Simulation summary

Task: estimate the RPBE//rev-vdW-DF2 result for bond cleavage in adsorbed CH3CHCH3 yielding CH3CCH3* + H* on the Mo/Si termination of tetragonal MoSi2(110).
Answer: activation barrier relative to the adsorbed reactant 0.77 eV

Q: What does optB88-vdW//rev-vdW-DF2 give for the ligand-dissociation step Ir(cyclo[CH2CHCHCHCHCH])* ⟶ Ir* + cyclo[CH2CHCHCHCHCH]* at the Ir(100) surface (remark: the same calculation in rev-vdW-DF2 missed its lab check; an earlier saddle may be higher)?
A: The activation barrier relative to the adsorbed reactant is 0.75 eV.

Task: estimate the r2SCAN+rVV10//rev-vdW-DF2 result for Nb(CH3)3Cl2* dissociation into Nb(CH3)3Cl* and Cl* on Si-terminated NbSi2(10-12) with 9.8 preadsorbed H atoms per nm² (A = 1.53 nm²) (remark: the same calculation in rev-vdW-DF2 missed its lab check on clean surfaces' barriers; the layer rearranges into a higher form than its reference, and a lower one may exist; the saddle has no imaginary mode on a rigid slab; the surface itself rearranges).
Answer: activation barrier relative to the adsorbed reactant 0.44 eV

Task: estimate the optB88-vdW//rev-vdW-DF2 result for the reaction Mo((CH3)3CN)2(N(CH3)2)2* → Mo((CH3)3CN)(N(CH3)2)2* + (CH3)3CN* on Mo(110) precovered with 4.6 CO per nm² (A = 1.75 nm²) (remark: the same calculation in rev-vdW-DF2 missed its lab check on clean surfaces' barriers).
Answer: activation barrier relative to the adsorbed reactant 0.69 eV and change in transition-state energy from the clean surface, with both energies relative to the gas -0.08 eV

Task: estimate the rev-vdW-DF2 result for Ru(acac)3* -> Ru(CH3C(O)CHC(CH2)O)(acac)2* + H* on Ru(0001), CH3 precoverage 5.0 per nm² (1.59 nm² cell, acac: acetylacetonate) (remark: this method missed its lab check on clean surfaces' barriers).
Answer: activation barrier relative to the adsorbed reactant 0.19 eV and change in transition-state energy from the clean surface, with both energies relative to the gas 2.11 eV

Task: estimate the r2SCAN+rVV10//rev-vdW-DF2 result for the reaction Ti(C6H6)2* → Ti(C6H6)* + C6H6* on Si-terminated C54-TiSi2(111) precovered with 1.7 C6H6 per nm² (1.82 nm² cell) (remark: the same calculation in rev-vdW-DF2 missed its lab check on clean surfaces' barriers; the path may rise further; only an estimate, as no saddle converged).
Answer: activation barrier relative to the adsorbed reactant 0.73 eV

Task: estimate the rev-vdW-DF2 result for the reaction Al(iPr-amd)Cl* → AlCl* + iPr-amd* on Al/Cu-terminated η2-CuAl(001) (axes b < c < a) (iPr-amd: N,N'-diisopropylacetamidinate) (remark: this method missed its lab check; DFT didn't follow the whole path).
Answer: activation barrier relative to the adsorbed reactant 1.43 eV

Q: What does RPBE//rev-vdW-DF2 give for COH* → CO* + H* on Al/Ru-terminated RuAl(110)?
A: The activation barrier relative to the adsorbed reactant is 0.92 eV.

Q: What does optB88-vdW//rev-vdW-DF2 give for the fragmentation of surface-bound Ni(PF3)4 into surface-bound Ni(PF3)3 and PF3 on NiSi(111) with Ni/Si termination and a pre-existing Si adlayer of 2.6 atoms nm⁻² (A = 1.54 nm²) (remark: the same calculation in rev-vdW-DF2 missed its lab check on clean surfaces' barriers)?
A: The activation barrier relative to the adsorbed reactant is 0.91 eV and the transition-state energy referenced to the vapor-phase reactant is 0.16 eV.

Task: estimate the r2SCAN+rVV10//rev-vdW-DF2 result for the elementary step Si3H8(ads) → SiH3SiH2SiH2(ads) + H(ads) on CO-precovered (5.7 nm⁻²) δ-Ni2Si(100) with Ni termination, indexed in the b < a < c setting (A = 1.05 nm²) (remark: the same calculation in rev-vdW-DF2 missed its lab check on clean surfaces' barriers; the layer rearranges into a higher form than its reference, and a lower one may exist; it may split as it lands).
Answer: activation barrier relative to the adsorbed reactant 0.04 eV

Q: What does rev-vdW-DF2 give for the reaction Ni(CH2CHCH2)(Cp)* → Ni(Cp)* + CH2CHCH2* on Si-terminated NiSi2(111) precovered with 15.6 Ni per nm² (A = 1.15 nm²) (remark: this method missed its lab check on clean surfaces' barriers; DFT didn't follow the whole path)?
A: The activation barrier relative to the adsorbed reactant is 0.72 eV, the E_a,rev (from separately adsorbed products) is 1.03 eV and the transition-state energy referenced to the vapor-phase reactant is -1.75 eV.

Q: What does rev-vdW-DF2 give for the reaction Pt(CH3)3(Cp)* → Pt(cyclo[CCHCHCHCH])(CH3)3* + H* on Si-terminated PtSi(011) (axes b < a < c) precovered with 3.8 CH3 per nm² (A = 1.58 nm²) (remark: this method missed its lab check on clean surfaces' barriers)?
A: The activation barrier relative to the adsorbed reactant is 1.10 eV and the transition-state energy referenced to the vapor-phase reactant is -0.47 eV.

Q: What does rev-vdW-DF2 give for the reaction Al(CH3CH(CH2)CH3)(Me-amd)* → Al(CH3CH(CH2)CH3)* + Me-amd* on Al/Cu-terminated θ-CuAl2(101) (Me-amd: N,N'-dimethylacetamidinate) (remark: this method missed its lab check; DFT didn't follow the whole path)?
A: The activation barrier relative to the adsorbed reactant is 0.73 eV.

Q: What does RPBE//rev-vdW-DF2 give for the Al(CH3)2* fragmentation step giving Al(CH3)* + CH3* on an Co(0001) slab?
A: The activation barrier relative to the adsorbed reactant is 0.11 eV.

Task: estimate the r2SCAN+rVV10//rev-vdW-DF2 result for the formation of MoP(PF3)3* and PF3* from MoP(PF3)4* on the Mo/N-terminated (001) facet of β-phase Mo2N (remark: the same calculation in rev-vdW-DF2 missed its lab check; a pose with a barely broken bond is lower; the barrier may be too low, as DFT didn't follow the whole path; an earlier saddle may be higher).
Answer: activation barrier relative to the adsorbed reactant 0.25 eV

Q: What does RPBE//rev-vdW-DF2 give for the CO* → C* + O* reaction on the mixed cobalt/silicon-terminated CoSi(100) carrying 3.4 CO nm⁻² (A = 1.17 nm²)?
A: The activation barrier relative to the adsorbed reactant is 2.98 eV, the transition-state energy referenced to the vapor-phase reactant is 1.26 eV and the change in transition-state energy from the clean surface, with both energies relative to the gas is -0.05 eV.

Task: estimate the r2SCAN+rVV10//rev-vdW-DF2 result for *SiF3N(CH3)2 → *SiF2N(CH3)2 + *F on Mo5Si3(110) (Si-terminated) (remark: the same calculation in rev-vdW-DF2 missed its lab check).
Answer: activation barrier relative to the adsorbed reactant 0.77 eV and transition-state energy referenced to the vapor-phase reactant 0.25 eV

Task: estimate the optB88-vdW//rev-vdW-DF2 result for the surface reaction Si3H8_ad → SiH3SiH2SiH2_ad + H_ad on Si-terminated WSi2(112) (tetragonal phase) in the presence of 12.9 coadsorbed O per nm² (A = 1.24 nm²) (remark: the same calculation in rev-vdW-DF2 missed its lab check on clean surfaces' barriers; the surface itself rearranges; it may split as it lands; may include a further rebuilding of the surface).
Answer: activation barrier relative to the adsorbed reactant 1.30 eV

Q: What does r2SCAN+rVV10//rev-vdW-DF2 give for cyclo[C(CH3)(SiH3)CHCHCHCH]* → cyclo[C(CH3)(SiH2)CHCHCHCH]* + H* over Si-terminated HfSi(210) in the b < c < a axis setting (remark: the same calculation in rev-vdW-DF2 missed its lab check)?
A: The activation barrier relative to the adsorbed reactant is 0.20 eV and the transition-state energy referenced to the vapor-phase reactant is -1.92 eV.

Q: What does optB88-vdW//rev-vdW-DF2 give for the reaction ScCp2Cl* → ScCp2* + Cl* on Al/Sc-terminated Al3Sc(111) precovered with 15.3 Al per nm² (A = 2.03 nm²) (remark: the same calculation in rev-vdW-DF2 missed its lab check on clean surfaces' barriers; the surface itself rearranges; the layer rearranges into a higher form than its reference, and a lower one may exist; only an estimate, as no saddle converged)?
A: The activation barrier relative to the adsorbed reactant is 0.77 eV and the transition-state energy referenced to the vapor-phase reactant is -1.15 eV.

Q: What does RPBE//rev-vdW-DF2 give for the reaction TaH(Cp)* → TaH* + (Cp)* on N-terminated ε-TaN(10-11) (remark: a much lower path may exist; only an estimate, as no saddle converged)?
A: The activation barrier relative to the adsorbed reactant is 2.35 eV.

Q: What does r2SCAN+rVV10//rev-vdW-DF2 give for the reaction Ir(acac)(CO)* → Ir(CO)* + acac* on Si-terminated IrSi(011) (axes b < a < c) (acac: acetylacetonate) (remark: the same calculation in rev-vdW-DF2 missed its lab check; DFT didn't follow the whole path)?
A: The activation barrier relative to the adsorbed reactant is 0.50 eV.

Task: estimate the RPBE//rev-vdW-DF2 result for Ti(CH3)Cl* → Ti(CH3)* + Cl* on Si/Ti-terminated Ti5Si3(0001) (remark: the program warned about an electronic state).
Answer: activation barrier relative to the adsorbed reactant 0.46 eV

Q: What does optB88-vdW//rev-vdW-DF2 give for the reaction NiCp(NO)* → Ni(Cp)* + NO* on Al/Ni-terminated NiAl(110) precovered with 12.8 Al per nm² (0.94 nm² cell) (remark: the same calculation in rev-vdW-DF2 missed its lab check on clean surfaces' barriers; the surface itself rearranges)?
A: The activation barrier relative to the adsorbed reactant is 0.73 eV and the transition-state energy referenced to the vapor-phase reactant is -2.84 eV.